First-principles data

a free-standing (010) slab of monoclinic (P21/c) HfO2 with 6 cation layers (2 O replaced by NH on each surface per 26 Å² cell) was studied in r²SCAN+rVV10 (remark: not checked against measurements), where its γ_surf (mean of both faces, relative to the crystal and free NH3 and H2O at 0 K) equals 3.06 J/m2, its relative energy (references: monoclinic P21/c bulk, free NH3 and free H2O, 0 K) equals 838.3 meV per cation and its total-energy change per substitution of NH for O on the bare film, with uptake of NH3 and release of H2O (negative when energetically favoured) equals 1.038 eV.

an unsupported 8-cation-layer (110) slab cleaved from ferroelectric o-Hf0.5Zr0.5O2 (Pca21) (clean slab, biaxial strain of +1.5%, polar axis along c, alternating Hf/Zr layers) was studied in one-shot HSE06 on r²SCAN+rVV10 orbitals and geometries (remark: not checked against measurements), where its γ_surf (mean of both faces, relative to the equally strained crystal) equals 1.52 J/m2, its E_rel (ref. bulk m-phase, P21/c, at zero strain) equals 535.8 meV per cation and its total energy of the uncleaved crystal at matching strain relative to that of undeformed monoclinic bulk (space group P21/c) equals 86.3 meV per cation.